Simulation summary

interface between Al<sub>3</sub>Sc(111) and VN(110) / r2SCAN+rVV10 (remark: this method failed its lab check) / ideal work of separation (W<sub>sep</sub>) 2.96 J/m^2 / effective work of adhesion min(W<sub>sep</sub>, 2γ_metal) 2.96 J/m^2 / Young contact angle θ<sub>Y</sub> 13 degrees
I41/amd BaCu2O2(100) on P63mc GaN(11-20) / r2SCAN+rVV10 with HSE06 band edges / valence band offset ΔE<sub>v</sub> (positive if lower in GaN) -0.06 eV / conduction band offset ΔE<sub>c</sub> (positive if lower in GaN) -0.67 eV